Simulation summary

According to r²SCAN+rVV10, C10H18O7 (No. 4) has a hole effective mass along b of 14 m0 and a mh* (∥ a) of 36 m0.
According to r2SCAN, K5Pr4Si4O16F (No. 82) has a mh* (ab plane) of 23 m0 and a hole mass parallel to the c-axis of 7.2 m0.
According to r²SCAN+U, Ca2CrHfO6 (No. 14) has a hole effective mass along b of 4.2 m0, a valence-band hole effective mass at an angle of 4° to a of 4.4 m0 and an effective mass of holes at 4° to the ab-plane normal of 16 m0.
According to r²SCAN+rVV10, C10H6N2O6Re2 (No. 11) has a hole effective mass along b of 6.7 m0.
According to r²SCAN+rVV10, C6H24I2N4O2 (No. 14) has a mh* (∥ a) of 0.73 m0, a hole effective mass along b of 46 m0 and a hole mass parallel to the c-axis of 48 m0.
According to r2SCAN, SrPtIrO6 (No. 149) has a mh* (ab plane) of 2.4 m0 and a hole mass parallel to the c-axis of 16 m0.
According to r2SCAN, Ce2O2Te (cerium oxytelluride) (No. 139) has a mh* (ab plane) of 4.5 m0 and a hole mass parallel to the c-axis of 2.7 m0.
According to r2SCAN, BiAlCrO6 (P42nm) has a mh* (ab plane) of 6.7 m0.
According to r²SCAN+rVV10, Na2YGaCl6 (No. 146) has a mh* (ab plane) of 3.2 m0 and a hole mass parallel to the c-axis of 5.4 m0.
According to r²SCAN+U, CrCl2 (chromous chloride) (No. 58) has a hole effective mass along b of 3.4 m0, a mh* (∥ a) of 5.7 m0 and a hole mass parallel to the c-axis of 12 m0.
At the r²SCAN+rVV10 level, BaCaCdSe3 (No. 63) shows a hole mass parallel to the c-axis of 0.53 m0, a mh* (∥ a) of 1.2 m0 and a hole effective mass along b of 1.9 m0.
At the r2SCAN level, GdY2SbO7 (No. 63) shows a mh* (∥ a) of 0.86 m0, a hole effective mass along b of 3.2 m0 and a hole mass parallel to the c-axis of 3.3 m0.
At the r2SCAN level, Mn2GeSe4 (Pnma) shows a hole effective mass along b of 0.33 m0 and a hole mass parallel to the c-axis of 1.5 m0.
According to r²SCAN+U, Fe17InO24 (No. 44) has a hole mass parallel to the c-axis of 3.1 m0, a hole effective mass along b of 17 m0 and a mh* (∥ a) of 20 m0.
According to r2SCAN, LiYb4AuO8 (No. 65) has a mh* (∥ a) of 2.0 m0 and a hole mass parallel to the c-axis of 2.0 m0.
At the r2SCAN level, Ce2MgN2Se2 (No. 12) shows a m*h (14° off [10−1]) of 0.35 m0, a m*h (17° off [101]) of 0.97 m0 and a hole effective mass along b of 2.2 m0.
According to r2SCAN, La4O4Te3 (Amm2) has a mh* (∥ a) of 0.11 m0, a hole effective mass along b of 6.4 m0 and a hole mass parallel to the c-axis of 39 m0.
At the r2SCAN level, BaSrCl2F2 (No. 99) shows a mh* (ab plane) of 4.6 m0 and a hole mass parallel to the c-axis of 2.8 m0.
According to r²SCAN+rVV10, LaBiCl6 (C2/m) has a m*h (2° off [10−1]) of 0.73 m0, a m*h (2° off [101]) of 0.98 m0 and a hole effective mass along b of 4.6 m0.
At the r2SCAN level, Sr3MoO6 (No. 14) shows an effective mass of holes at 15° to the ab-plane normal of 4.3 m0, a hole effective mass along b of 4.4 m0 and a valence-band hole effective mass at an angle of 15° to a of 9.1 m0.
At the r²SCAN+rVV10 level, C12H18O5 (No. 7) shows a hole effective mass mh* at 13° from [001] of 3.0 m0, a hole effective mass at 13° from the normal to the bc plane of 9.0 m0 and a hole effective mass along b of 31 m0.
According to r2SCAN, Fr3Pt2O4 (No. 63) has a hole mass parallel to the c-axis of 0.96 m0, a hole effective mass along b of 9.2 m0 and a mh* (∥ a) of 19 m0.
According to r2SCAN, GaCr3S5 (No. 1) has a [111] hole mass of 1.4 m0, a m*h (34° off [1−10]) of 2.5 m0 and a m*h (26° off [11−1]) of 2.8 m0.
At the r²SCAN+rVV10 level, KIn2PuI6 (No. 146) shows a mh* (ab plane) of 0.87 m0 and a hole mass parallel to the c-axis of 1.6 m0.